monoclinic HfO2 (#14), sulfur atom occupying an oxygen lattice site complexed with lithium in an interstitial position (S_O–Li_i)
functional: hybrid DFT (HSE06)
remark: a level of S_O–Li_i may be missing
pair binding energy for (S_O–Li_i)^{3+} formed from S_O^{2+} + Li_i^{+} (energy cost of separating the pair): -0.24 eV
pair binding energy for (S_O–Li_i)^{+} formed from S_O^{0} + Li_i^{+} (energy cost of separating the pair): 0.09 eV